Calculated properties

Compound  Symmetry  Method  Calculated minimum direct energy gap [eV]  Calculated SOC-corrected band gap [eV]
Ge₂S₃Br₂  P1̄, No. 2  HSE  3.67  3.60